Computed values

Task: estimate the r²SCAN+U+rVV10 result for Cs2WCl4F2 in C2/m, monoclinic.
Answer: nearest neighbours (W–F) 1.94 Å, nearest neighbours (W–Cl) 2.42 Å and nearest neighbours (Cs–F) 3.02 Å

Q: What does r²SCAN give for Ba3Pd4Si4 in Immm, orthorhombic?
A: The reflectance (450 nm) is 34 %, the reflectance (550 nm) is 52 %, the reflectance (633 nm) is 58 % and the reflectance (650 nm) is 58 %.

Q: What does r²SCAN give for Pt7Bi in Fm-3m, cubic?
A: The wavelength (dip in reflectance) is 480 nm and the reflectance (dip in reflectance) is 56 %.

Task: estimate the r²SCAN result for Ba3Al2SnGe in Imm2, orthorhombic.
Answer: nearest neighbours (Al–Al) 2.57 Å, nearest neighbours (Al–Ge) 2.64 Å, nearest neighbours (Al–Sn) 2.73 Å, nearest neighbours (Ba–Al) 3.50 Å and nearest neighbours (Ba–Sn) 3.59 Å